Computed values

formula  space group  system  theory  a [Å]  unit-cell edge length c [Å]  average nearest-neighbor distance at the 4-coordinate dopant site [Å]  atomic volume change ΔΩ/Ω0 [%]
Cu₂ZnGeSe₄  No. 82  Cu-site Pt (Pt_Cu) (site 1 of 2), 1/8 substitution  DFT-LDA  5.509  11.02  2.422  0.933